## SnSTe in P2/m
r2SCAN+rVV10 results
N(E) within ~0.2 eV of EF: 0.163 states/eV per atom

## CaAgTe2 in P4/mmm
r2SCAN meta-GGA results
N(E) within ~0.2 eV of EF: 0.497 states/eV per atom
average Fermi velocity: 5.146 10⁵ m/s

## V2GaB in P63/mmc, constrained to the V2GaC lattice
HSE06 hybrid DFT results
N(E) within ~0.2 eV of EF: 0.233 states/eV per atom
Hill-averaged shear modulus GH: 132.6 GPa
E_Hill: 331.2 GPa
elastic modulus C11: 370.7 GPa
elastic modulus C12: 143.5 GPa
elastic modulus C13: 147.0 GPa

## Ni2In3 in P-3m1, -0.75% uniaxial strain parallel to [11-20]
r2SCAN meta-GGA results
N(E) within ~0.2 eV of EF: 0.313 states/eV per atom
strain energy per atom: 0.365 meV atom⁻¹
uniaxial stress (+ tensile, − compressive): -0.937 GPa

## W2Ta3Ni in P4/mmm
r2SCAN+SOC results
N(E) within ~0.2 eV of EF: 0.918 states/eV per atom

## Cd2WMoN4 in P-6m2
MS-B86bl results
N(E) within ~0.2 eV of EF: 0.141 states/eV per atom

## ReO3 in P6/mmm
r2SCAN+SOC results
N(E) within ~0.2 eV of EF: 0.193 states/eV per atom
average Fermi velocity: 7.326 10⁵ m/s

## ZrMnIr in Imma
MVS results
N(E) within ~0.2 eV of EF: 0.838 states/eV per atom
maximum spin magnetic moment on a single atom: 3.216 μ_B

## Ti2HfMoC4 in C2/m
DFT (PBEsol) results
N(E) within ~0.2 eV of EF: 0.327 states/eV per atom
Hill-averaged shear modulus GH: 202.1 GPa
E_Hill: 490.0 GPa
polycrystalline Poisson's ratio ν (Hill average): 0.212
longitudinal wave speed cL in a polycrystal: 8.173 km s⁻¹
transverse elastic wave velocity in the polycrystal: 4.938 km s⁻¹

## Ti2Fe in I4/mmm, biaxially strained by +1% in the (110) plane
DFT (PBEsol) results
N(E) within ~0.2 eV of EF: 1.202 states/eV per atom
average Fermi velocity: 2.432 10⁵ m/s
strain energy per atom: 1.352 meV atom⁻¹
direction-averaged in-plane stress σip (positive for tension): 2.179 GPa

## LuPt2Al2 in P4/nmm
r2SCAN meta-GGA results
remark: doubtful
N(E) within ~0.2 eV of EF: 0.433 states/eV per atom

## Ru3Ni in Pmm2
vdW-DF-cx results
N(E) within ~0.2 eV of EF: 1.022 states/eV per atom
average Fermi velocity: 3.510 10⁵ m/s

## CuSnBi in R-3m, at p = 6 GPa
HSE06 hybrid DFT results
remark: doubtful
N(E) within ~0.2 eV of EF: 0.325 states/eV per atom

## WRu3CoSi5 in P4mm, biaxially strained by +1.2% in the (001) plane
r2SCAN meta-GGA results
N(E) within ~0.2 eV of EF: 0.453 states/eV per atom
strain energy per atom: 4.628 meV atom⁻¹
direction-averaged in-plane stress σip (positive for tension): 5.268 GPa

## WMo in Cmm2, biaxially strained by +2% in the (001) plane
r2SCAN meta-GGA results
N(E) within ~0.2 eV of EF: 0.501 states/eV per atom
strain energy per atom: 17.86 meV atom⁻¹
direction-averaged in-plane stress σip (positive for tension): 9.150 GPa

## MgHgSe2 in C2/m
MS0 results
N(E) within ~0.2 eV of EF: 0.281 states/eV per atom

## CrCo3 in Pm-3m
r2SCAN meta-GGA results
N(E) within ~0.2 eV of EF: 1.384 states/eV per atom
average Fermi velocity: 2.152 10⁵ m/s
Hill-averaged shear modulus GH: 165.5 GPa
E_Hill: 417.8 GPa
elastic modulus C11: 449.5 GPa
elastic modulus C12: 214.1 GPa

## SrMnAs in P4/nmm, at p = 4.5 GPa
DFT-LDA results
N(E) within ~0.2 eV of EF: 0.579 states/eV per atom
spin polarization near the Fermi level: -28.79 %
maximum spin magnetic moment on a single atom: 1.739 μ_B

## PtCo3Al in Imm2
PBEsol+SOC results
N(E) within ~0.2 eV of EF: 0.898 states/eV per atom
maximum spin magnetic moment on a single atom: 1.625 μ_B
largest absolute orbital contribution to an atom's magnetic moment: 0.079 μ_B

## LaAu2Si2 in P4/nmm
HISS results
N(E) within ~0.2 eV of EF: 0.217 states/eV per atom

## Sc4Ag2MgAl in R-3m, +2.25% uniaxial strain parallel to [11-20]
HSE06 hybrid DFT results
N(E) within ~0.2 eV of EF: 0.466 states/eV per atom

## Ru2CoPt4Al in P4/mmm, constrained to the Ru2CoPt4Cu lattice
r2SCAN meta-GGA results
N(E) within ~0.2 eV of EF: 0.797 states/eV per atom
spin polarization near the Fermi level: 0.21 %
maximum spin magnetic moment on a single atom: 2.244 μ_B

## Ti2FeCo2 in Immm
vdW-DF2 results
N(E) within ~0.2 eV of EF: 1.200 states/eV per atom
spin polarization near the Fermi level: -16.23 %
maximum spin magnetic moment on a single atom: 1.171 μ_B

## CdOsBr6 in R-3
LAK results
N(E) within ~0.2 eV of EF: 0.940 states/eV per atom

## Nb3Cr2Mo4 in P-3m1
LDA (VWN) results
remark: doubtful
N(E) within ~0.2 eV of EF: 0.638 states/eV per atom

## BaNi3 in R-3m, -1.5% biaxial strain in the (0001) plane
AM05 results
N(E) within ~0.2 eV of EF: 0.960 states/eV per atom
average Fermi velocity: 2.661 10⁵ m/s

## Ca5Au4Mg in P4/mmm, +1.2% uniaxial strain along [001]
HSE06 hybrid DFT results
N(E) within ~0.2 eV of EF: 0.471 states/eV per atom

## 1T-TiTe2 in P-3m1, -3% biaxial strain in the (11-20) plane, other dimensions held
optB88-vdW results
N(E) within ~0.2 eV of EF: 0.487 states/eV per atom
average Fermi velocity: 3.945 10⁵ m/s
strain energy per atom: 13.82 meV atom⁻¹
direction-averaged in-plane stress σip (positive for tension): -2.788 GPa

## V2Pb in I4/mmm, constrained to the V2Sn lattice
rSCAN results
N(E) within ~0.2 eV of EF: 0.608 states/eV per atom
average Fermi velocity: 3.089 10⁵ m/s

## BaSrHg2Sb2 in P-3m1, at p = 6 GPa
r2SCAN meta-GGA results
N(E) within ~0.2 eV of EF: 0.290 states/eV per atom

## La2Ru4GeSb3 in P-4m2, constrained to the La2Ni4GeSb3 lattice
revTPSS results
remark: doubtful
N(E) within ~0.2 eV of EF: 0.656 states/eV per atom

## Ti6MnSb2 in P-62m
r2SCAN meta-GGA results
N(E) within ~0.2 eV of EF: 1.010 states/eV per atom